AlAsSSe3 (No. 1), -0.8% uniaxial strain parallel to [010] by HISS → calculated lowest direct band-gap energy E_dir 2.655 eV, ΔE vs. the undeformed cell 0.101 meV/atom, axial stress under uniaxial loading (tensile positive) -0.153 GPa
Hf4Ru5Li (P4/mmm), on the lattice of Hf4Ru5Zn by MACE-MPA-0 (machine-learned potential) → elastic modulus C44 60.46 GPa, Voigt-Reuss-Hill Poisson ratio ν_VRH 0.277, aggregate compressional wave velocity V_P 4.532 km s⁻¹, transverse sound velocity v_t of the polycrystalline aggregate 2.517 km s⁻¹, Debye temperature from elastic constants 328.4 K
Ba2IrCoCd4 (No. 38) by SevenNet-l3i5 (machine-learned potential) → ΔE_f -0.10 eV atom⁻¹
CoPd (No. 51), biaxial ε_∥ = +3%, (001) plane by PBEsol+DMFT → maximum short-time (τ = 0) d-shell moment 1.939 Bohr magnetons
FeCo2Ni (I-4m2) by GGA-PBEsol → bulk modulus B_0 230 GPa
VRh3 (Pm-3m), -1.6% biaxial strain in the (001) plane by GGA-PBEsol (remark: doubtful: the average over energy may be far from the value at the Fermi level itself, and can even change the other way) → density of states N(E) averaged over approximately E_F ± 0.2 eV 0.587 states/eV per atom
Rh7Sn3 (No. 12), +1.5% uniaxial strain parallel to [010] by r²SCAN → maximum first-shell bond length around tin 3.226 Å, mean transverse strain ε_trans -0.540 %
CuFePb (No. 129) by rVV10 → bulk modulus B_0 69 GPa
V2Pt2Se5Te3 (No. 156), magnetic moments reversed on every other (0001) plane by rev-vdW-DF2 → a-axis length 3.744 Å, c-axis length 22.34 Å, ρ_calc 7.776 g cm⁻³, average distance from each atom to its closest neighbor 2.578 Å
RuAg (Pm-3m) by MS2 → mean atomic volume 15.0 Å³/atom
RbKBrI (No. 123), biaxial ε_∥ = -0.8%, (110) plane by PBE0@PBE → calculated lowest direct band-gap energy E_dir 5.918 eV
RbGeBi (No. 186), shear strain of +1.8% between the [1-100] and [0001] directions by GGA-PBEsol → ΔE vs. the undeformed cell 0.475 meV/atom, shear stress 0.241 GPa